Calculated properties

DFT (r2SCAN) predicts that LaBi7Ti6O24 [P1] has a distance to the next valence band of 0.10 eV. DFT (r2SCAN) gives monoclinic barium calcium carbonate [C2/c] a theoretical band gap of 5.42 eV. DFT (r2SCAN) predicts that tetragonal Ba4Sn2F [I4/mmm] has an interband ε2 (0.5 eV) of 11, an interband ε2 (0.75 eV) of 9.2, an interband ε2 (1 eV) of 3.2, an interband ε2 (1.25 eV) of 3.5, an interband ε2 (1.5 eV) of 10 and an interband ε2 (2 eV) of 9.4. DFT (r2SCAN) gives hexagonal Hf6GaSn2 [P-62m] a shear modulus of 70.5 GPa, a Young's modulus of 178 GPa, a Poisson ratio of 0.26, a density of 11.9 g/cm³, a hydrostatic bulk modulus of 123 GPa and a universal anisotropy index of 0.29. DFT (r2SCAN) gives tetragonal NH4CsCl2 [I4_1/amd] an electron mass (in the ab plane) of 0.46 m_e and an electron mass (along c) of 0.44 m_e. DFT (r2SCAN) gives orthorhombic Ni3VSe2S2 [Cmm2] a nearest neighbours (V–S) of 2.20 Å, a nearest neighbours (Ni–S) of 2.23 Å and a nearest neighbours (V–Se) of 2.33 Å. r²SCAN+U predicts that monoclinic Sr2NiSbO6 [C2/m] has an electrons per atom (filled shells, Ni 3d) of 8.0, a band centre from the Fermi level (filled shells, Ni 3d) of -3.51 eV, an electrons per atom (filled shells, Sb 5s) of 0.6, a band centre from the Fermi level (filled shells, Sb 5s) of -8.29 eV, an electrons per atom (filled shells, Sb 5p) of 1.0 and a band centre from the Fermi level (filled shells, Sb 5p) of -4.83 eV. DFT (r2SCAN) gives rhombohedral palladium silicide [R-3m] a shear modulus of 56.2 GPa, a Young's modulus of 151 GPa, a Poisson ratio of 0.34, a density of 9.00 g/cm³, a hydrostatic bulk modulus of 150 GPa and a universal anisotropy index of 0.96. In the lab, Pd2Si (Fe2P type, P-62m) shows a density of 9.589 g/cm³ (X-ray density). DFT (r2SCAN) gives monoclinic Ti2Nb2In [C2/m] a magnetisation of 0.27 T and a spin polarisation at Fermi level of 32 %. DFT (r2SCAN) gives NiPd5Pt6 [Immm] a sizes of spin moments (with spin-orbit coupling, Ni) of 1.16 μB, a sizes of spin moments (with spin-orbit coupling, Pd) of 0.15 μB, a sizes of spin moments (with spin-orbit coupling, Pt) of 0.21 μB and a net spin moment (with spin-orbit coupling) of 3.04 μB per formula unit. DFT (r2SCAN) predicts that K3Na2RhF9 [C2/m] has a hole mass (along a) of 2.7 m_e and a hole mass (along b) of 6.8 m_e. hybrid DFT (HSE06) gives monoclinic C12H12Cl2CuN8O8 [C2/m] a sizes of the largest moments within atomic spheres (Cu) of 0.73 μB. DFT (r2SCAN) predicts that NbCo4Ir [F-43m] has a theoretical band gap of 0.00 eV. r²SCAN+U predicts that monoclinic ScV2O6 [Cm] has a field gradient Vzz (Sc) of 5.30 ×10²¹ V/m², a field gradient's asymmetry (Sc) of 0.28, a quadrupole coupling size (Sc) of 28.2 MHz and a highest NQR line (Sc) of 5.99 MHz. DFT (r2SCAN) predicts that monoclinic LaRhSi [P2_1/c] has an electrons per atom (filled shells, La 5d) of 2.0, a band centre from the Fermi level (filled shells, La 5d) of -2.58 eV, an electrons per atom (filled shells, La 4f) of 0.2, a band centre from the Fermi level (filled shells, La 4f) of -1.91 eV, an electrons per atom (filled shells, Rh 4d) of 8.4 and a band centre from the Fermi level (filled shells, Rh 4d) of -2.96 eV. DFT (r2SCAN) predicts that monoclinic MgSc5S6 [C2/m] has a mean Bader charge (Mg) of 1.71 e, a mean Bader charge (Sc) of 1.63 e and a mean Bader charge (S) of -1.64 e.